Simulation summary

Zn2TeO3F2 [Pnma], temperature: 300 K
functional: DFT (r2SCAN)
a-axis lattice thermal conductivity: 2.2 W/mK
lattice contribution to the b-axis thermal conductivity: 3.5 W/mK
κ_lat (c axis): 2.1 W/mK

Ba7Bi(BO3)6 [R-3]
functional: r²SCAN and HSE06
ε∞: 3.48
ε_ionic: 9.35
index of refraction (n): 1.86
Δn: 0.032
reflectivity below the band gap: 0.091
electronic contribution to the polarizability: 52.8 Å³ per formula unit